{"formula": "indium tin sulfide In2SnS", "sg": "I-42d", "case": "under biaxial strain of -1.5% in the (001) plane", "xc": "DFT (LDA)", "lowest optical phonon at the zone centre (negative if imaginary) [cm⁻¹]": 36.76}
{"formula": "gallium aluminum antimonide GaAlSb2", "sg": "R3m", "xc": "DFT (r2SCAN)", "lowest optical phonon at the zone centre (negative if imaginary) [cm⁻¹]": 41.38}
{"formula": "Mg2Zn2STe3", "sg": "Pm", "xc": "M06-SX", "calculated band gap [eV]": 1.62}
{"formula": "ZnCaCN", "sg": "P4/nmm", "xc": "hybrid DFT (HSE06)", "density of states within about 0.2 eV of the Fermi level [states/eV per atom]": 0.191}
{"formula": "intermetallic Sn2CuIn", "sg": "P4/mmm", "xc": "DFT (PBEsol)", "bulk modulus [GPa]": 62}
{"formula": "intermetallic Nb2WMo", "sg": "P4/mmm", "xc": "OFR2", "volume [Å³ per atom]": 16.5}
{"formula": "Pb2Sb2O7", "sg": "C2/m", "case": "with the lattice vectors of Ca2Sb2O7", "xc": "hybrid DFT (HSE06)", "calculated smallest direct gap [eV]": 2.378}
{"formula": "zinc-blende SiGe", "sg": "F-43m", "case": "at 4.5 GPa", "xc": "DFT (LDA)", "volume [Å³ per atom]": 20.1}
{"formula": "Hf2ZrTiSe8", "sg": "C2/m", "xc": "rVV10", "volume [Å³ per atom]": 25.1}
{"formula": "Au2Br3Cl", "sg": "Pm", "xc": "r2SCAN+D3(BJ)", "remark": "without LO-TO splitting", "top optical phonon [cm⁻¹]": 235}
{"formula": "magnesium zinc selenide Mg3Zn2Se5", "sg": "R-3m", "xc": "DFT (PBEsol)", "volume [Å³ per atom]": 19.5}
{"formula": "potassium thallium sulfide KTlS2", "sg": "P-6m2", "xc": "SCAN+rVV10", "volume [Å³ per atom]": 29.4}